First-principles data

We ran RPBE//r2SCAN+rVV10 on the reaction N-H* + MoO2Cl2 → N-MoO2Cl* + HCl (first ligand exchange) on Si(100)-2×1 covered by NH$_2$ and H (one each per dimer), same-side NH$_2$ arrangement along the dimer row (1.18 nm² cell) (remark: r2SCAN+rVV10 missed its lab check on barriers) and found that its barrier of the reverse reaction, largest rise from a local minimum to a saddle point is 0.38 eV.